First-principles data

Formula & Symmetry & Case & measured & Method & Remark & Result \\
\hline
Y2Zn4GaAl3 & P-4m2 & Cd substituting for Ga, 1 in 4 & - & r2SCAN+SOC & doubtful: it includes the strain energy of another functional's geometry & ΔE$_{sub}$ 0.45 eV \\
ordered Zr$_{3}$In$_{0.5}$Al$_{0.5}$ & No. 200 & substitutional Ga impurity at the Al site, 1/4 substitution & - & HSE06 & - & density of states N(E) averaged over approximately E$_{F}$ ± 0.4 eV 0.890 states/eV per atom \\
SrMgAl$_{4}$ & No. 191 & (10-10) slab, 12.0-Å-thick slab & - & HSEsol & doubtful & density of states N(E) averaged over approximately E$_{F}$ ± 0.2 eV 0.311 states/eV per atom \\
V8Mo3 & C2/m & - & - & r²SCAN & - & cell parameter a 12.38 Å; length of lattice vector b 4.318 Å; c-axis lattice parameter 6.543 Å; ρ 7.582 g/cm³; mean NN distance 2.554 Å; conventional unit cell angle β 119.5 ° \\
Bi$_{3}$SbS$_{3}$Te$_{3}$ & No. 8 & neutral interstitial Cu, relative to the pure elements, supercell of 30 atoms & - & r2SCAN+D3(BJ)-ATM & - & E$_{form}$ 1.15 eV \\
TaSn$_{2}$S$_{4}$Se$_{2}$ & No. 8 & sheet, 2-layer & - & r2SCAN+D3(BJ) & doubtful: the cells may differ in a second way, such as a distortion that only some of them made, so their differences needn't come from the stated change & density of states N(E) averaged over approximately E$_{F}$ ± 0.2 eV 0.203 states/eV per atom \\
hexagonal perovskite cesium trichlorovanadate(II) & - & (11-20) slab, 10.8-Å-thick slab & - & EV93 & not the ground state & magnetic moment per atom 0.60 μB/atom \\
BiTeO4 & Cc & neutral Te-on-Bi antisite (8-fold site), 24-atom cell, from the pure elements & - & r²SCAN & - & E$_{form}$ 2.96 eV \\
CdHg7S4Se4 & Pm & - & - & r2SCAN+D4 & - & calculated energy gap between occupied and unoccupied states 0.000 eV \\
Ag$_{2}$In$_{2}$GeSe$_{6}$ & No. 9 & - & optical gap 1.59 eV (single crystal, 200 K) & HISS & - & calculated maximum bandgap in the neighbourhood of the Fermi energy 1.946 eV; calculated energy gap between occupied and unoccupied states 1.946 eV \\
InAl$_{2}$P$_{3}$ & No. 156 & substitutional Ge impurity at the Al site (site 4 of 4), 1/16 substitution & - & PBEsol & doubtful: the moment doesn't fit the electron count, so bands are partly filled on this k-mesh & total magnetization of the cell 0.556 μB; maximum site-projected spin moment 0.077 μB \\
RuIr$_{2}$Co$_{2}$ & No. 166 & - & - & r²SCAN & - & average volume per atom 13.1 Å³ per atom \\
BaSrAu4 & Immm & - & - & r2SCAN+SOC & doubtful: it includes the strain energy of another functional's geometry & ΔH$_{f}$ -0.78 eV atom⁻¹ \\
WMo$_{2}$O$_{8}$ & - & neutral antisite W on the Mo sublattice in a sheet, 33-atom simulation cell & - & r²SCAN & - & density of states N(E) averaged over approximately E$_{F}$ ± 0.4 eV 0.268 states/eV per atom \\
TaV$_{2}$Mn$_{3}$ & No. 123 & - & - & PBEsol & without LO-TO splitting & highest optical phonon frequency at Γ 374 1/cm \\
NbV2Ir5 & Amm2 & - & - & HSE06 & - & ΔH$_{f}$ -0.60 eV atom⁻¹ \\